DFT results

When Na substituting for Si (Na(Si)) in α-Si3N4 (Wyckoff 6c, CN = 4 (N), d_avg = 1.74 Å) is calculated with r²SCAN with HSE06 band edges (remark: the host's gap may be too narrow), the E(−1/0) - E_VBM is 1.36 eV, the E_CBM - E(−1/0) is 4.77 eV, the E(−2/−1) - E_VBM is 3.11 eV and the E_CBM - E(−2/−1) is 3.02 eV.
When an Al interstitial defect (Al(i)) in cubic diamond (C) is calculated with hybrid DFT (HSE06) (remark: a lower state may be missing; not converged with the cell's size; the host's gap may be too narrow; this method missed its lab check), the E(−1/0) - E_VBM is 2.40 eV, the E_CBM - E(−1/0) is 2.90 eV, the E(−2/−1) - E_VBM is 4.54 eV and the E_CBM - E(−2/−1) is 0.76 eV.
We ran HISS on substitutional Y (Y(Ge)) in Ge (total magnetic moment 0 μB for q = +1 and 1 μB for q = 0) (remark: it has rearranged away from the named sites; one charge is never the lowest (negative U); this method missed its lab check) and found that its E(0/+1) - E_VBM is 0.13 eV and its E_CBM - E(0/+1) is 0.93 eV.
We ran DD-RSH-CAM on interstitial W in In4AsP3 (P-43m) (an ordered alloy) (remark: a lower state may be missing; spin-orbit coupling matters here, and is left out; less sure for a partly filled d or f shell; this method missed its lab check) and found that its E(+2/+3) - E_VBM is 0.36 eV, its E_CBM - E(+2/+3) is 0.82 eV, its E(+1/+2) - E_VBM is 0.71 eV and its E_CBM - E(+1/+2) is 0.46 eV.
When the P-vacancy pair (P(C)–V(Si)) in 4H-SiC (hexagonal (h) C site and quasicubic (k) Si site, spin moment 1 μB (q = -2) and 0 μB (q = -3), metastable at q = -3) is calculated with DFT (r2SCAN) (remark: the same atoms are lower as another defect; this method missed its lab check), the E(−3/−2) - E_VBM is 2.50 eV and the E_CBM - E(−3/−2) is 0.11 eV.
We ran hybrid DFT (HSE06) on Zr substituting for Hf (Zr(Hf)) in baddeleyite-type HfO2 (lowest formation energy configuration for each q) (remark: not checked against measurements) and found that its E(−1/0) - E_VBM is 5.58 eV, its rate of change with pressure of E_T − E_V for the (0/-1) level is 18 meV/GPa and its pressure coefficient of the energy separation from the (0/-1) level up to the CBM is -18 meV/GPa.
We ran hybrid DFT (HSE06) on Ir on Ga's site in CuAu-I ordered InGaAs2 (P-4m2) (net spin 1 μB at charge +1 and 2 μB at charge 0) (remark: the spin is unsure) and found that its E(0/+1) - E_VBM is 0.39 eV and its E_CBM - E(0/+1) is 0.23 eV.
When O adsorbed on free-standing monolayer 1T-SnSe2 is calculated with hybrid DFT (HSE06) (remark: the same atoms are lower as another defect; one charge is never the lowest in HSE06 (negative U); such values missed their lab check), the E(+1/+2) - E_VBM is 0.25 eV, the E_CBM - E(+1/+2) is 1.28 eV and the (+2/+1) charge transition level relative to the vacuum level is -6.33 eV.
When a H interstitial defect (H(i)) in wurtzite CdS is calculated with DD-RSH-CAM (remark: this method missed its lab check), the E(−1/+1) - E_VBM is 2.55 eV and the E_CBM - E(−1/+1) is 0.26 eV.
When an Au interstitial defect (Au(i)) in 2H-WS2 (P6_3/mmc) is calculated with DD-RSH-CAM (remark: a lower state may be missing; spin-orbit coupling matters here, and is left out; less sure for a partly filled d or f shell; a charge may not be stable; this method missed its lab check), the E(0/+1) - E_VBM is 1.23 eV, the E_CBM - E(0/+1) is 0.39 eV, the E(−1/0) - E_VBM is 1.35 eV and the E_CBM - E(−1/0) is 0.27 eV.
When substrate-free 1L h-BN with one adsorbed Se atom is calculated with dielectric-dependent range-separated hybrid r²SCAN (remark: such values missed their lab check), the E(0/+1) - E_VBM is 1.12 eV, the (+1/0) charge transition level relative to the vacuum level is -6.72 eV, the E(−1/0) - E_VBM is 4.88 eV and the (0/-1) charge transition level relative to the vacuum level is -2.96 eV.
When N occupying the oxygen site in amorphous 4:2:3 In-Ga-Zn oxide (O site originally coordinated by Zn (2.08 Å) and three In (2.11, 2.18 and 2.21 Å)) is calculated with hybrid DFT (HSE06) (remark: a learned potential made the glass; not checked against measurements, and a related check on crystals missed; one site in one model), the E(−1/+1) - E_VBM is 1.34 eV.